DFT results

Calculations on PtCo3 in Pm-3m (-2.4% isotropic strain within the (110) plane) with DFT-PBEsol yield a magnetization M of 1.3 μB/atom.